Simulation summary

When a (110) slab of fcc Cs (13.4 Å film) is calculated with MACE-MPA-0 (machine-learned potential), the E_surf is 0.00 J/m^2.
We ran DFT (PBE) on a (110) slab of B2 MgAg (space group #221) (11.6 Å film) (remark: doubtful: it includes the strain energy of another functional's geometry) and found that its E_surf is 0.84 J/m^2.
As measured, W (Im-3m) has a mean surface energy of 2.9 J/m² (crystal-vapour). We ran r2SCAN meta-GGA on the (110) surface of W (space group Im-3m) (8.9 Å film) (remark: doubtful: it includes the strain energy of another functional's geometry) and found that its E_surf is 3.50 J/m^2.
We ran PET-OMAD-S+D3(BJ) (machine-learned potential) on the (11-20) surface of B3As2Sb (space group P3m1) (3.5 Å film) and found that its E_surf is 1.44 J/m^2.
When a (110) slab of Cs₂PtH₃F₃ (space group #42) (9.3 Å film) is calculated with r2SCAN meta-GGA, the E_surf is 0.18 J/m^2.
We ran DFT (PBEsol) on the (11-20) surface of AuCuSn2 (space group P-3m1) (8.6 Å film) (remark: doubtful: it includes the strain energy of another functional's geometry) and found that its E_surf is 0.88 J/m^2.
In experiments on Au (Fm-3m), the mean surface energy is 1.37 J/m² (in ultra high vacuum or helium). When a (111) slab of face-centered cubic Au (16.8 Å film) is calculated with EAM (force field), the E_surf is 0.79 J/m^2.
When a (10-10) slab of AgCl (space group #186) (10.9 Å film) is calculated with DFT (PBEsol), the E_surf is 0.01 J/m^2.
We ran DFT (PBE) on a (11-20) slab of rhombohedral NiSe (4.9 Å film) (remark: doubtful: it includes the strain energy of another functional's geometry) and found that its E_surf is 0.50 J/m^2.
When a (11-20) slab of InAlP₂ (space group #160) (6.0 Å film) is calculated with r2SCAN meta-GGA, the E_surf is 0.87 J/m^2.
When a (010) slab of CaZn₃O₄ (space group #38) (3.9 Å film) is calculated with rigid-ion Morse (force field) (remark: doubtful: the cells may differ in a second way, such as a distortion that only some of them made, so their differences needn't come from the stated change), the E_surf is 2.67 J/m^2.
We ran DFT (PBEsol) on a (100) slab of SnPbGe₂ (space group #31) (8.8 Å film) and found that its E_surf is 0.68 J/m^2.
We ran MACE-MPA-0+D3(BJ) (machine-learned potential) on a (010) slab of AlGaAs₂ (space group #8) (11.9 Å film) and found that its E_surf is 0.80 J/m^2.
When the (101) surface of Bi2O2Se (space group I4/mmm) (11.1 Å film) is calculated with DFT (PBE) (remark: doubtful: it includes the strain energy of another functional's geometry), the E_surf is 0.33 J/m^2.
We ran r2SCAN meta-GGA on a (10-11) slab of OsPt₄ (space group #166) (4.8 Å film) (remark: doubtful: it includes the strain energy of another functional's geometry) and found that its E_surf is 1.98 J/m^2.
We ran PET-MAD-S 1.6+D3(BJ) (machine-learned potential) on a (110) slab of InN (space group #216) (7.1 Å film) and found that its E_surf is 1.68 J/m^2.
When a (111) slab of fluorite-type CoSi₂ (18.4 Å film) is calculated with DFT (PBEsol), the E_surf is 1.75 J/m^2.
When a (0001) slab of beta-Ge₃N₄ (7.8 Å film) is calculated with MACE-MPA-0 (machine-learned potential), the E_surf is 1.77 J/m^2.
We ran r2SCAN meta-GGA on the (010) surface of MgCd3S4 (space group P21/m) (5.7 Å film) (remark: doubtful: it includes the strain energy of another functional's geometry) and found that its E_surf is 0.92 J/m^2.
We ran DFT (PBE) on a (001) slab of ZrOSe (space group #198) (8.7 Å film) (remark: doubtful: it includes the strain energy of another functional's geometry) and found that its E_surf is 1.14 J/m^2.
When a (010) slab of Cd₄S₃Se (space group #8) (10.6 Å film) is calculated with PBE+D3, the E_surf is 0.53 J/m^2.
When a (110) slab of Li₂ClBr (space group #123) (10.7 Å film) is calculated with MACE-MPA-0 (machine-learned potential), the E_surf is 0.12 J/m^2.
When a (100) slab of Hf₂GeSi₃ (space group #5) (6.6 Å film) is calculated with r2SCAN meta-GGA (remark: doubtful: it includes the strain energy of another functional's geometry), the E_surf is 1.83 J/m^2.
When a (001) slab of rock-salt PbTe (19.7 Å film) is calculated with DFT (PBE), the E_surf is 0.15 J/m^2.